According to r2SCAN, tetragonal ScMgNb (space group P4/nmm, #129) has a stiffness coefficient c11 of 127 GPa, a stiffness coefficient c12 of 41.5 GPa, a stiffness coefficient c13 of 50.2 GPa, a stiffness coefficient c33 of 72.0 GPa, a stiffness coefficient c44 of 38.1 GPa and a stiffness coefficient c66 of 49.3 GPa. At the r2SCAN level, monoclinic K2CdPt2O6 (space group C2/m, #12) shows a stiffness coefficient c11 of 187 GPa, a stiffness coefficient c12 of 79.1 GPa, a stiffness coefficient c13 of 43.0 GPa, a stiffness coefficient c22 of 201 GPa, a stiffness coefficient c23 of 45.8 GPa and a stiffness coefficient c33 of 107 GPa. At the r²SCAN+U+rVV10 level, NiOF3 (space group P-1) shows a stiffness coefficient c44 of 19.9 GPa, a stiffness coefficient c55 of 16.8 GPa, a stiffness coefficient c66 of 16.1 GPa, a stiffness coefficient c14 of 3.0 GPa, a stiffness coefficient c15 of 3.2 GPa and a stiffness coefficient c16 of 10.7 GPa. At the r2SCAN level, tetragonal Ru2MoSi (space group P4/mmm, #123) shows a stiffness coefficient c11 of 538 GPa, a stiffness coefficient c12 of 133 GPa, a stiffness coefficient c13 of 221 GPa, a stiffness coefficient c33 of 442 GPa, a stiffness coefficient c44 of 166 GPa and a stiffness coefficient c66 of 137 GPa. According to r2SCAN, tetragonal SrIn5Al (space group P4/mmm, #123) has a stiffness coefficient c11 of 68.7 GPa, a stiffness coefficient c12 of 25.3 GPa, a stiffness coefficient c13 of 31.0 GPa, a stiffness coefficient c33 of 64.9 GPa, a stiffness coefficient c44 of 18.1 GPa and a stiffness coefficient c66 of 17.5 GPa. According to r2SCAN, orthorhombic Zr3CuO (space group Cmcm, #63) has a stiffness coefficient c11 of 257 GPa, a stiffness coefficient c12 of 108 GPa, a stiffness coefficient c13 of 94.0 GPa, a stiffness coefficient c22 of 221 GPa, a stiffness coefficient c23 of 104 GPa and a stiffness coefficient c33 of 266 GPa. At the r²SCAN+rVV10 level, monoclinic C10H11NO2 (space group P21, #4) shows a stiffness coefficient c44 of 6.9 GPa, a stiffness coefficient c55 of 9.6 GPa, a stiffness coefficient c66 of 8.8 GPa, a stiffness coefficient c15 of -1.0 GPa, a stiffness coefficient c25 of -0.7 GPa and a stiffness coefficient c35 of 1.3 GPa. According to r2SCAN, Y2Rh2Al (space group C2/c) has a stiffness coefficient c44 of 33.5 GPa, a stiffness coefficient c55 of 32.3 GPa, a stiffness coefficient c66 of 46.0 GPa, a stiffness coefficient c15 of -19.0 GPa, a stiffness coefficient c25 of 11.9 GPa and a stiffness coefficient c35 of 2.2 GPa. At the r²SCAN+U level, monoclinic Ba2Mn3O8 (space group C2/m, #12) shows a stiffness coefficient c44 of 63.0 GPa, a stiffness coefficient c55 of 66.0 GPa, a stiffness coefficient c66 of 15.3 GPa, a stiffness coefficient c15 of 11.8 GPa, a stiffness coefficient c25 of 5.0 GPa and a stiffness coefficient c35 of -5.9 GPa. According to r2SCAN, orthorhombic ScHfGa4 (space group Immm, #71) has a stiffness coefficient c11 of 185 GPa, a stiffness coefficient c12 of 88.3 GPa, a stiffness coefficient c13 of 66.8 GPa, a stiffness coefficient c22 of 122 GPa, a stiffness coefficient c23 of 87.2 GPa and a stiffness coefficient c33 of 184 GPa. According to r2SCAN, orthorhombic Ca2PdF6 (space group Cmce, #64) has a stiffness coefficient c11 of 171 GPa, a stiffness coefficient c12 of 60.7 GPa, a stiffness coefficient c13 of 60.6 GPa, a stiffness coefficient c22 of 123 GPa, a stiffness coefficient c23 of 57.9 GPa and a stiffness coefficient c33 of 126 GPa. At the r²SCAN+U level, monoclinic HoCoB5O10 (space group P21/c, #14) shows a stiffness coefficient c44 of 71.4 GPa, a stiffness coefficient c55 of 73.8 GPa, a stiffness coefficient c66 of 61.1 GPa, a stiffness coefficient c15 of 42.4 GPa, a stiffness coefficient c25 of 7.9 GPa and a stiffness coefficient c35 of -13.2 GPa. At the r2SCAN level, orthorhombic LaMnN2 (space group Pmmn, #59) shows a stiffness coefficient c44 of 98.1 GPa, a stiffness coefficient c55 of 69.0 GPa and a stiffness coefficient c66 of 114 GPa. According to r2SCAN, monoclinic Ca4Au5Zn3 (space group Pm, #6) has a stiffness coefficient c44 of 25.8 GPa, a stiffness coefficient c55 of 19.0 GPa, a stiffness coefficient c66 of 20.8 GPa, a stiffness coefficient c15 of 2.1 GPa, a stiffness coefficient c25 of 0.2 GPa and a stiffness coefficient c35 of 1.0 GPa. According to r2SCAN, Sr2Pd4CuSn3 (space group P-4m2) has a stiffness coefficient c11 of 108 GPa, a stiffness coefficient c12 of 55.4 GPa, a stiffness coefficient c13 of 80.9 GPa, a stiffness coefficient c33 of 106 GPa, a stiffness coefficient c44 of 18.6 GPa and a stiffness coefficient c66 of 13.0 GPa. According to r²SCAN+rVV10, tetragonal BaSr3S4 (space group P4/mmm, #123) has a stiffness coefficient c11 of 92.6 GPa, a stiffness coefficient c12 of 44.6 GPa, a stiffness coefficient c13 of 18.0 GPa, a stiffness coefficient c33 of 120 GPa, a stiffness coefficient c44 of 24.3 GPa and a stiffness coefficient c66 of 50.5 GPa.